HSE06 on r2SCAN geometries predicts that an O atom (neighbours Zn at 1.97 Å (which has 4 O), In at 2.07 Å (5 O), Zn at 2.10 Å (5 O), Zn at 2.41 Å (4 O); 2.37 Å from the defect) at an O vacancy (charge +2; the missing O was bonded to 2 In and 2 Zn; nearest metals Zn at 2.3 Å, Zn at 2.3 Å, In at 2.7 Å, In at 3.0 Å and Zn at 3.0 Å) in amorphous indium zinc oxide with an atomic In:Zn ratio of 1:2 (remark: such values missed their lab check; a learned potential made the glass) has a C_Q(¹⁷O) of 3.39 MHz and an electric-field-gradient (EFG) asymmetry η of 0.10.

HSE06 on r2SCAN geometries predicts that an O atom (bonded to 3 Ga; 2.86 Å from the defect) at an O vacancy holding two H (charge 0; as two H on metals; the missing O was bonded to 3 Ga; nearest metals Ga at 1.8 Å, Ga at 1.9 Å, Ga at 2.0 Å, Ga at 2.8 Å and Ga at 3.2 Å) in non-crystalline Ga2O3 (remark: such values missed their lab check; a learned potential made the glass) has a C_Q(¹⁷O) of 6.87 MHz.

HSE06 on r2SCAN geometries gives an O atom (bonded to 2 In and 2 Zn; 3.92 Å from the defect) at two interstitial H from a split H2 (charge 0; as one H on metal and a hydroxyl; the metals nearest to either H are Zn at 1.8 Å, In at 2.0 Å, Zn at 2.5 Å, In at 2.6 Å and In at 2.6 Å) in amorphous In-Zn oxide (In:Zn = 2:1) (remark: such values missed their lab check; a learned potential made the glass) a C_Q(¹⁷O) of -3.70 MHz.

LAK on r2SCAN geometries predicts that an O atom (bonded to 3 In and 1 Ga; 3.37 Å from the defect) at an O vacancy with one H 3.6 Å away (charge -1; as H on metal; the missing O was bonded to 3 In and 1 Zn; the metals nearest to the vacant site are In at 1.7 Å, In at 2.0 Å, In at 2.3 Å, In at 3.5 Å and In at 3.9 Å) in In-Ga-Zn oxide (amorphous, 10:1:1 metal atomic ratio) (remark: such values missed their lab check; a learned potential made the glass; it may ionize in a larger cell; metals trap two of the electrons, and in HSE06 such forms are almost never as stable as charge +1) has a C_Q(¹⁷O) of 3.68 MHz.

LAK on r2SCAN geometries gives an O atom (bonded to 2 Ga and 2 Zn at 1.84 to 2.06 Å) in amorphous gallium zinc oxide with an atomic Ga:Zn ratio of 1:1 (defect-free quenched configuration #8) (remark: such values missed their lab check; a learned potential made the glass) a C_Q(¹⁷O) of -2.96 MHz.

LAK on r2SCAN geometries predicts that an O atom (bonded to 1 In and 2 Ga; 2.21 Å from the defect) at interstitial H (charge +1; as a hydroxyl; nearest metals Ga at 2.3 Å, Ga at 2.4 Å, In at 2.8 Å, Ga at 3.0 Å and Ga at 3.0 Å) in amorphous indium gallium oxide with an atomic In:Ga ratio of 1:2 (remark: such values missed their lab check; a learned potential made the glass) has a C_Q(¹⁷O) of 4.55 MHz.

HSE06 on r2SCAN geometries gives an O atom (of a hydroxyl; neighbours Zn at 2.03 Å (which has 4 O), In at 2.15 Å (6 O), In at 2.29 Å (6 O); H at 1.011 Å; 1.01 Å from the defect) at interstitial H (charge +1; as a hydroxyl; nearest metals In at 2.6 Å, Zn at 2.7 Å, In at 2.7 Å, Ga at 2.7 Å and In at 3.0 Å) in amorphous In-Ga-Zn oxide (In:Ga:Zn = 2:1:2) (remark: such values missed their lab check; a learned potential made the glass) a C_Q(¹⁷O) of -4.15 MHz and an electric-field-gradient (EFG) asymmetry η of 0.42.

LAK on r2SCAN geometries gives an O atom (bonded to 3 In; 3.75 Å from the defect) at an O vacancy holding two H (charge +2; as one H on metal and a hydroxyl; the missing O was bonded to 3 In; nearest metals In at 1.9 Å, In at 2.2 Å, In at 2.7 Å, In at 3.1 Å and In at 3.3 Å) in amorphous In-Zn oxide (In:Zn = 5:1) (remark: such values missed their lab check; a learned potential made the glass) a C_Q(¹⁷O) of 4.39 MHz.